Calculated properties

Q: What does RPBE on rescaled r2SCAN geometries give for Cl migration by the interstitial mechanism in RuTi [Pm-3m] (remark: not checked against measurements)?
A: The activation barrier for 3D migration neglecting zero-point vibrational energy is 1.13 eV and the energy barrier to diffusion in 3D with zero-point vibrational energy from r2SCAN is 1.12 eV.

Q: What does RPBE on rescaled r2SCAN geometries give for nitrogen hopping between interstitial positions in cubic C1 Nb1 [Fm-3m] (remark: not checked against measurements; the barrier differs much at the rougher settings that chose the path)?
A: The activation barrier for 3D migration neglecting zero-point vibrational energy is 1.02 eV and the energy barrier to diffusion in 3D with zero-point vibrational energy from r2SCAN is 1.00 eV.

Task: estimate the r2SCAN+rVV10 on rescaled r2SCAN geometries result for boron hopping between interstitial positions in hexagonal Zr [P6<sub>3</sub>/mmc] (remark: the same calculation in r2SCAN missed its lab check on diffusivities).
Answer: activation barrier for 3D migration neglecting zero-point vibrational energy 1.63 eV and energy barrier to diffusion in 3D with zero-point vibrational energy from r2SCAN 1.60 eV

Q: What does PBEsol on rescaled r2SCAN geometries give for argon hopping between interstitial positions in tetragonal Al1 N2 Ti1 [I4<sub>1</sub>/amd] (in its equilibrium configuration Ar kicks out a host N atom and occupies its site) (remark: not checked against measurements; the small cell strains the interstitial, raising its energy; the small cell strains the saddle, raising its energy)?
A: The activation barrier for 3D migration neglecting zero-point vibrational energy is 2.70 eV and the energy barrier to diffusion in 3D with zero-point vibrational energy from r2SCAN is 2.70 eV.